First-principles data

Compound	Case	Functional	Remark	Result
amorphous Si57K30B13 oxide	-	r2SCAN+rVV10	a learned potential made the glass	mean Born charge of B 1.99 e; mean Born charge of K 1.16 e; mean Born charge of O -1.58 e; mean Born charge of Si 3.04 e
hydrogenated amorphous silicon, with 10% H	boron-for-silicon substitution ($\mathrm{B_{Si}}$), mean over sites	HSE06 hybrid DFT	this method failed its lab check in oxides; a learned potential made the glass; the carrier often lies away from the defect	(0/−) charge transition level above the VBM 0.40 eV; (0/−) charge transition level below the CBM 1.07 eV
a-Ge$_{0.43}$Te$_{0.38}$Ag$_{0.19}$	-	r2SCAN+rVV10	a learned potential made the glass; this method failed its lab check; its conductivities tend to be low	diffuson thermal conductivity (Allen-Feldman) at 300 K 0.187 W m-1 K-1; 300 K thermal diffusivity 0.125 mm²/s
amorphous silicon-carbon-nitrogen (60 at.% Si, 27 at.% C and 13 at.% N, 2.200 g/cc)	-	r2SCAN+rVV10	a learned potential made the glass	glass-limit thermal conductivity at 300 K from Cahill's formula 1.2 W m-1 K-1; glass-limit thermal conductivity from Cahill's formula for T ≫ Θ$_D$ 1.5 W m-1 K-1; longitudinal sound velocity 7.95 km/s; transverse speed of sound 5.02 km/s
amorphous silicon-nitrogen-oxygen (36.4 at.% Si, 18.2 at.% N and 45.5 at.% O)	hydrogen interstitial ($\mathrm{H_{i}}$)	HSE06 hybrid DFT	this method failed its lab check in oxides; a learned potential made the glass; HSE06 spreads holes too much in silica	σ of ε(+1/-1) − E$_{VBM}$ over sites 0.71 eV
amorphous As35Se45S20	-	r2SCAN with HSE06's shift	a learned potential made the glass; this method failed a lab check: Tauc gap, between like materials	theoretical optical gap E$_{opt}$ from Tauc extrapolation 1.678 eV
a-SiH (atomic ratio Si:H = 78:22, 2.140 g/cc)	-	r2SCAN+rVV10	a learned potential made the glass	isochoric specific heat capacity from harmonic phonons at 500 K 0.943 J g⁻¹ K⁻¹; isochoric specific heat capacity from harmonic phonons at 600 K 0.980 J g⁻¹ K⁻¹
amorphous Zr42Ta34La24 oxide	-	r2SCAN meta-GGA	a learned potential made the glass	static dielectric constant ε$_0$ 22.092
amorphous Si85Ca15 oxynitride with 52% N	-	r2SCAN+rVV10	a learned potential made the glass	isochoric specific heat capacity from harmonic phonons at 100 K 0.217 J g⁻¹ K⁻¹; isochoric specific heat capacity from harmonic phonons at 150 K 0.367 J g⁻¹ K⁻¹; isochoric specific heat capacity from harmonic phonons at 200 K 0.498 J g⁻¹ K⁻¹; isochoric specific heat capacity from harmonic phonons at 250 K 0.610 J g⁻¹ K⁻¹; isochoric specific heat capacity from harmonic phonons at 300 K 0.704 J g⁻¹ K⁻¹; isochoric specific heat capacity from harmonic phonons at 400 K 0.844 J g⁻¹ K⁻¹
a-Ti$_{0.71}$Nb$_{0.09}$Te$_{0.2}$O$_x$	-	r2SCAN+rVV10	a learned potential made the glass; this method failed its lab check; its conductivities tend to be low	thermal conductivity (Allen-Feldman, 100 K) 0.429 W m-1 K-1; thermal conductivity (Allen-Feldman, 150 K) 0.610 W m-1 K-1; thermal conductivity (Allen-Feldman, 200 K) 0.741 W m-1 K-1; thermal conductivity (Allen-Feldman, 250 K) 0.837 W m-1 K-1; thermal conductivity (Allen-Feldman, 400 K) 0.996 W m-1 K-1; thermal conductivity (Allen-Feldman, 500 K) 1.05 W m-1 K-1
amorphous Hf75Si25 oxynitride with 45% N	-	r2SCAN with HSE06's shift	a learned potential made the glass	theoretical optical gap E$_{opt}$ from Tauc extrapolation 3.579 eV; index of refraction (n) for 633 nm light 2.277
amorphous Fe73Al18Ta9	-	r2SCAN meta-GGA	a learned potential made the glass; some cells are partly ordered; this method failed its lab check	κ$_{lat}$ at T = 300 K 0.72 W m-1 K-1
a-CH (atomic ratio C:H = 73:27, 2.521 g/cc)	-	r2SCAN+rVV10	a learned potential made the glass; the glass is under strong stress; this method failed its lab check; its conductivities tend to be low	thermal conductivity (Allen-Feldman, 100 K) 0.399 W m-1 K-1; thermal conductivity (Allen-Feldman, 150 K) 0.731 W m-1 K-1; thermal conductivity (Allen-Feldman, 200 K) 1.06 W m-1 K-1; thermal conductivity (Allen-Feldman, 250 K) 1.36 W m-1 K-1; thermal conductivity (Allen-Feldman, 400 K) 2.00 W m-1 K-1; thermal conductivity (Allen-Feldman, 500 K) 2.27 W m-1 K-1
a-Zr$_{0.66}$Ta$_{0.34}$O$_x$	-	r2SCAN+rVV10	a learned potential made the glass	dens. 6.486 g/cm³; elastic modulus 121.936 GPa; average coordination number of the cations 6.335; mean nearest-neighbour bond distance 2.084 Å; per-atom formation energy -3.425 eV atom⁻¹
amorphous Hf83Lu17 oxynitride with 50% N	-	r2SCAN+rVV10	a learned potential made the glass	clamped-ion relative permittivity 5.99; static dielectric constant ε$_0$ 28.0
a-Ge$_{0.34}$As$_{0.3}$Te$_{0.22}$Se$_{0.14}$	-	r2SCAN+rVV10	a learned potential made the glass; this method failed its lab check; its conductivities tend to be low	thermal conductivity (Allen-Feldman, 600 K) 0.168 W m-1 K-1